{"compound": "pristine TiN(100)", "system": "ordered monolayer of the carboxylic acid C3H6O2 (R-COOH → RCOO* + ½ H2, R = ethyl), 3.74 molecules/nm², 1 per cell", "method": "rev-vdW-DF2", "remark": "not checked against measurements", "energy change per molecule on reaction of the gas with the uncoated surface (negative if energy is released) [eV]": -2.37, "grafting energy per unit area from the vapour onto the ungrafted surface (negative = favourable) [eV/nm²]": -8.8, "surface work function prior to functionalisation [eV]": 3.20}
{"compound": "Cu native-oxide surrogate, Cu2O(100) with 5.6 bridging OH per square nanometer", "system": "reaction OH* + BuSH → SBu* + H2O (BuSH = butanethiol), surface cell area 1.43 nm²", "method": "r2SCAN+rVV10", "remark": "not checked against measurements; the gaseous product is hardly bound there", "reaction energy from the separated reactants to the adsorbed products [eV]": -0.81}
{"compound": "amorphous SiO2 surface with an OH density of 4.1 nm⁻²", "system": "reaction O-[C3H9Si]* + Si2Cl6 → O-Si(SiCl3)Cl2* + [C3H9Si]Cl at a full inhibitor layer of (dimethylamino)trimethylsilane (bound by SiMe3(NMe2) + H* → SiC3H9* + C2H7N; 2.8 per nm²), 1.45 nm² supercell, gas pressure 10 Pa", "method": "transition-state theory on HSE06-D3(BJ)//r2SCAN+rVV10", "remark": "not checked against measurements; an unconfirmed saddle; one patch of a glass that a learned potential made; the slab has a lower form; with estimated vibrations", "Arrhenius activation energy of the surface reaction starting from the adsorbed state at 400 °C [eV]": 2.19, "log10(k/s⁻¹) from the adsorbed state at 400 °C": -4.9, "common logarithm of the rate coefficient for the reverse process (per second) at 400 °C": -1.3, "log10 of the reactive sticking coefficient at 400 °C": -18.1}
{"compound": "gas-phase ligand-exchange TS for SiH(CH3)3 + AlH3 → SiH2(CH3)2 + AlH2(CH3)", "system": "singlet-state reaction", "method": "ωB97X-D3(BJ)", "length of the forming Al–C bond [angstrom]": 2.05, "Al–C Mayer bond order (forming bond)": 0.69}
{"compound": "Al,Ga-codoped polar orthorhombic (Pca2_1) Hf0.5Zr0.5O2 with Al on 6.25% and Ga on 6.25% of the cation sites and compensating vacancies on 3.12% of the O sites", "system": "zero stress, one Hf14Zr14Al2Ga2O62 SQS supercell, coherent switching, oxygen moving across the cation planes, Pbcm pathway", "method": "r²SCAN", "remark": "not checked against measurements; the polar phase is strongly distorted; includes an atom's hop to another site", "switching barrier E_b [meV per formula unit]": 150.9, "ΔE(reversed − initial), same dopant site occupancy [meV per formula unit]": 18.4, "P_sp (half the switching charge along c) [μC/cm²]": 78.8}
{"compound": "amorphous In-Ga-Zn-O (In:Ga:Zn = 3:1:1)", "system": "O atom (neighbours Ga at 1.88 Å (which has 4 O), Zn at 2.17 Å (4 O), In at 2.20 Å (6 O), In at 2.23 Å (5 O); 2.69 Å from the defect) at an O vacancy (charge +2; the missing O was bonded to 3 In and 1 Ga; nearest metals Ga at 2.1 Å, In at 2.5 Å, In at 2.5 Å, In at 2.7 Å and In at 3.3 Å)", "method": "r2SCAN with half a core hole", "remark": "such values missed their lab check; a learned potential made the glass", "change in oxygen K-edge X-ray absorption onset energy from that of the same atom without the defect [eV]": -0.40, "centre-of-gravity shift of the O K-edge absorption spectrum with respect to the same atom in the defect-free cell [eV]": -0.13}
{"compound": "gaseous AlH2(OSiH3)", "system": "name: dihydrido(siloxo)aluminium", "method": "binary-encounter-Bethe (BEB) theory on Hartree-Fock orbitals with an ωB97M-V threshold", "remark": "not checked against measurements", "electron-impact total ionization cross section (TICS) at 100 eV [Å²]": 8.52, "electron-impact total ionization cross section (TICS) at 200 eV [Å²]": 6.57, "electron-impact total ionization cross section (TICS) at 500 eV [Å²]": 3.77, "electron-impact total ionization cross section (TICS) at 1000 eV [Å²]": 2.26}
{"compound": "amorphous Al2O3 surface with an OH density of 7.2 nm⁻²", "system": "reaction O-H* + Hf(NMe2)4 → O-Hf(NMe2)3* + HNMe2 (Hf(NMe2)4 = tetrakis(dimethylamido)hafnium) at a full inhibitor layer of ethanol (bound by EtOH + OH* → C2H5O* + H2O; 5.4 per nm²), 1.11 nm² supercell, gas pressure 10 Pa", "method": "transition-state theory on r2SCAN+rVV10", "remark": "not checked against measurements; a surface atom is drawn up, over an unknown barrier; from a constrained structure, not a true saddle; one patch of a glass that a learned potential made; the slab has a lower form; the top may be a constrained point on the way into the layer; with estimated vibrations", "log10 of the pre-exponential factor for the reaction from the adsorbed state in s⁻¹ at 250 °C": 9.9, "log10(k/s⁻¹) from the adsorbed state at 250 °C": -3.5}
{"compound": "t-phase HfO2 (P42/nmc) with 6.25% In (cation-site basis) and 1.56% compensating O vacancies (O-site basis)", "system": "Hf30In2O63 SQS supercell, one configuration, matched to the polar phase's (111) plane at -2% biaxial strain, own lowest-energy orientation", "method": "r2SCAN+rVV10", "remark": "the tetragonal cell is distorted, and is tetragonal only on average", "mean Bader charge on In atoms [e]": 2.00, "mean Bader charge on Hf atoms [e]": 2.73, "mean Bader charge on O atoms [e]": -1.36}
{"compound": "4H-SiC", "space_group": "P6_3mc", "system": "Cu(C), 4H phase, k site of the C sublattice, net charge +3, with off-center relaxation of Cu", "method": "HSE06", "remark": "from a small supercell, whose images affect the defect strongly", "smallest eigenvalue of the on-site force-constant matrix of Cu [eV/Å²]": 5.5, "intermediate principal value of the onsite force-constant tensor Φ_ii of the copper atom [eV/Å²]": 5.5, "on-site force constant of Cu along the stiffest direction [eV/Å²]": 11.4}
{"compound": "Gd dopant on the Hf site at the 180° (010) domain wall in orthorhombic Pca2_1 Hf0.5Zr0.5O2", "system": "tetragonal pattern preserved, polar layers aligned, layered cation ordering alternating along c, charge state -1, defect at (0, 0, 0) in the nonpolar parent cell, one defect per 53 Å² of wall area", "method": "LDA on r2SCAN+rVV10 geometries", "remark": "not checked against measurements; the wall is held partway through a step, so it depends on the defects' spacing; uncorrected for its images' field, which can attract the wall", "defect-to-DW binding energy (positive means attraction) [eV]": 0.290}
{"compound": "bare TiSi2(001) in the C54 phase", "system": "reaction [C6H5N]H* + Hf(NMe2)4 → [C6H5N]Hf(NMe2)3* + HNMe2 (Hf(NMe2)4 = tetrakis(dimethylamido)hafnium) at a full inhibitor layer of aniline (bound by aniline → C6H6N* + H*; 4.5 per nm²), less one molecule per cell,, 1.57 nm² supercell, gas pressure 10 Pa", "method": "transition-state theory on r2SCAN+rVV10", "remark": "not checked against measurements; other bonds change too; the slab has a lower form; with estimated vibrations", "log10 of the reactive sticking coefficient at 250 °C": -18.3}
{"compound": "gas-phase reaction Hf(OtBu)4 + NH3 → Hf(NH2)(OtBu)3 + tBuOH", "method": "r2SCAN-D4//PBE0-D3(BJ)", "remark": "not checked against measurements; the saddle lies below the separated products; the barrier from the reactants' complex may be much higher", "H_TS − ΣH(separated reactants) at 298 K, one step [kJ mol⁻¹]": 25.1}
{"compound": "bare wurtzite ZnO(10-10)", "system": "etch step CH3F(g) → CH3 (on 1 O) + F (on 2 Zn) (CH3F breaking its C-F bond), 1.34 nm² cell", "method": "transition-state theory on RPBE//r2SCAN+rVV10", "remark": "not checked against measurements", "log10 of the reaction rate per free site in s⁻¹ from the gas phase at 1 Torr and 25 °C": -26.1, "log10 of the reaction rate per free site in s⁻¹ from the gas phase at 1 Torr and 250 °C": -13.8, "log10 of the reaction rate per free site in s⁻¹ from the gas phase at 1 Torr and 600 °C": -6.9}
{"compound": "cubic BAs", "space_group": "F-43m", "system": "F(As), neutral, F relaxed off-center, defect concentration 1 × 10²⁰ cm⁻³", "method": "PBEsol (partly with r2SCAN force constants) + T-matrix and Boltzmann transport", "remark": "the same calculation in r2SCAN missed its lab check; from a small supercell, whose images affect the defect strongly", "loss of lattice thermal conductivity (LTC) at room temperature [%]": 92, "defect-induced thermal resistivity at room temperature [m K/kW]": 9.6}
{"compound": "electron-induced loss of a singly charged hydrogen cation from gas-phase InHBr leaving neutral InBr and 2 free electrons", "method": "CCSD(T)//ωB97X-D3(BJ)", "remark": "not checked against measurements", "0 K thermochemical limit for the reaction [eV]": 14.35}
{"compound": "N-terminated (111) interface of NaCl-structure TiN with (111)-oriented FCC Rh", "system": "stack given from the bottom upwards, 7:9 matched surface cells, coherency strain up to 0.9%, azimuthal misorientation 19° between successive crystals' close-packed rows", "method": "r²SCAN", "remark": "an idealized interface", "areal net Bader charge density of the lower TiN slab [e/nm²]": -3.1, "Bader charge transfer per unit area, top Rh (positive when this Rh donates electrons) [e/nm²]": 3.1}
{"compound": "amorphous Ga-Zn-O with Ga:Zn = 5:1", "system": "Ga atom (bonded to 5 O at 1.84 to 2.22 Å), pristine structure from quench run 1", "method": "HSE06 on r2SCAN geometries", "remark": "such values missed their lab check; a learned potential made the glass", "NQCC C_Q for Ga-71 [MHz]": 26.4}
{"compound": "cubic Sc2O3", "space_group": "Ia-3", "system": "interstitial C", "method": "G0W0 from r2SCAN + r2SCAN relaxation energies", "remark": "a lower state may be missing; an unsure finite-size correction; the host's gap may be too narrow; not converged with the cell's size; not checked against measurements", "(4+/2+) level relative to the valence band maximum [eV]": 2.63}
{"compound": "the reaction C2H6* → 2 CH3* on Cu(111)", "method": "optB88-vdW//rev-vdW-DF2", "remark": "the same calculation in rev-vdW-DF2 missed its lab check", "forward barrier E_a,fwd, referenced to the adsorbed reactant [eV]": 2.86, "apparent activation barrier, referenced to the gas-phase reactant [eV]": 2.59}
{"compound": "neutral Cu atom interacting with a neutral Zr atom in vacuum", "system": "energies in the center-of-mass system, collision at zero impact parameter, lowest state found", "method": "scalar-relativistic ωB97M-V", "remark": "not checked against measurements", "distance of closest approach r_0 at E = 1000 eV [angstrom]": 0.604, "distance of closest approach r_0 at E = 3000 eV [angstrom]": 0.4229}
{"compound": "bare Ru(0001)", "system": "reaction RuO4 → RuO3* + O* at a full inhibitor layer of acetylacetone (enol) (bound by Hacac → C5H7O2* + ½ H2; 2.5 per nm²), less one molecule per cell,, 1.57 nm² cell, gas at 10 Pa", "method": "transition-state theory on optB88-vdW//r2SCAN+rVV10", "remark": "not checked against measurements; with estimated vibrations", "log10 of the reactive sticking coefficient at 250 °C": 0.0}
{"compound": "1,2,4-triazole adsorbed on bare β-Mo2N(001)", "system": "undissociated, 0.69 molecules/nm²", "method": "vdW-DF2", "remark": "the surface is metastable, as it has a lower form", "length of the shortest adsorbate-to-surface C-Mo bond [angstrom]": 2.29}
{"compound": "the reaction SiHCl3* → SiCl3* + H* on Mo/Si-terminated tetragonal MoSi2(110)", "method": "harmonic transition-state theory on RPBE//rev-vdW-DF2", "remark": "the saddle is mainly another motion than the bond's breaking", "lg(k_fwd/s⁻¹) at 200 °C": 10.2, "lg(k_fwd/s⁻¹) at 300 °C": 10.5, "lg(k_fwd/s⁻¹) at 400 °C": 10.8, "log10 of the reverse rate constant in s⁻¹ at 300 °C, per site at unit coverages": 11.1, "reactive sticking coefficient at 300 °C (log10)": -0.5}
{"compound": "amorphous indium zinc oxide (In:Zn = 1:3 in atomic ratio) with interstitial hydrogen", "system": "charge state +1, H forms a hydroxyl on an O with one Zn (2.09 Å) and two In neighbours (2.19, 2.34 Å), nearest other O 1.91 Å from H", "method": "r²SCAN", "remark": "a learned potential made the glass; this method's wavenumbers just missed their lab check", "harmonic wavenumber of the O–H stretching mode [cm-1]": 3336, "O-H bond length [angstrom]": 0.986, "H Bader charge [e]": 0.60}
{"compound": "the gas-phase dissociation SiF2(NEtMe)⁺ → SiF2⁺ + NEtMe", "method": "ωB97M-V//ωB97X-D3(BJ)", "remark": "not checked against measurements", "dissociation energy at 0 K [eV]": 5.70}
{"compound": "pristine W(110)", "system": "reaction Mo(CO)6 → Mo(CO)6* (between the inhibitors) at a full inhibitor layer of (dimethylamino)trimethylsilane (bound by SiMe3(NMe2) → SiC5H14N* + ½ H2; 2.0 per nm²), 1.48 nm² supercell, gas pressure 10 Pa", "method": "transition-state theory on rev-vdW-DF2//r2SCAN+rVV10", "remark": "not checked against measurements; from a constrained structure, not a true saddle; the inhibitors move aside, over an unknown barrier; the top may be a constrained point on the way into the layer; with estimated vibrations", "log10 of the net turnover frequency in s⁻¹ at 150 °C, neglecting competing reactions": -0.2, "log10 of the net turnover frequency in s⁻¹ at 250 °C, neglecting competing reactions": -0.6, "log10 of the net turnover frequency in s⁻¹ at 350 °C, neglecting competing reactions": -0.8}
{"compound": "Rh", "space_group": "Fm-3m", "system": "unsupported (110) film with a thickness of 0.27 nm, made, number of atomic layers: 2, T: 300 K, transport axis: [1-10]", "method": "PBEsol + non-self-consistent spin-orbit coupling on rescaled r2SCAN geometries", "remark": "not checked against measurements", "width-normalized ballistic conductance at ΔE_F = -0.2 eV [G₀/nm]": 6.37, "width-normalized ballistic conductance at ΔE_F = -0.1 eV [G₀/nm]": 6.53, "width-normalized ballistic conductance at ΔE_F = +0.1 eV [G₀/nm]": 7.36, "width-normalized ballistic conductance at ΔE_F = +0.2 eV [G₀/nm]": 7.73}
{"compound": "the reaction SiF2N(CH3)2* → N(CH3)2* + SiF2* on Si-terminated Mo3Si(110)", "method": "harmonic transition-state theory on r2SCAN+rVV10//rev-vdW-DF2", "remark": "the same calculation in rev-vdW-DF2 missed its lab check on barriers", "lg(k_fwd/s⁻¹) at 200 °C": 3.9, "lg(k_fwd/s⁻¹) at 300 °C": 5.6, "lg(k_fwd/s⁻¹) at 400 °C": 6.8, "log10 of the reverse rate constant in s⁻¹ at 300 °C, per site at unit coverages": 11.0}
{"compound": "Ti2P", "space_group": "P-62m", "system": "at the r2SCAN equilibrium geometry", "method": "LAK + Boltzmann transport with a constant mean free path", "remark": "the same calculation in r2SCAN missed its lab check", "ordinary R_H (B ∥ a, B → 0, 295 K) [×10⁻¹⁰ m³/C]": -2.31, "ordinary part of the weak-field Hall coefficient at 295 K for H//c (R_H < 0 if electron-like) [×10⁻¹⁰ m³/C]": -3.83, "ordinary R_H at 295 K (low-field limit, directional average, negative if electron-like) [×10⁻¹⁰ m³/C]": -2.82}
{"compound": "CH2CC adsorbed on the Al/Ir-terminated IrAl(110) surface", "method": "rev-vdW-DF2", "d(C_ads–Ir_surf), shortest [angstrom]": 1.94, "d(C_ads–Al_surf), shortest [angstrom]": 2.24, "max. C-C bond length (adsorbate) [angstrom]": 1.42, "carbon–hydrogen bond length in the adsorbate [angstrom]": 1.09}
{"compound": "rutile SnO2", "space_group": "P42/mnm", "system": "Ru on Sn's site", "method": "r²SCAN", "Bader charge on Ru for defect charge state q = +1 [e]": 2.22, "Bader charge on Ru for defect charge state q = 0 [e]": 1.95}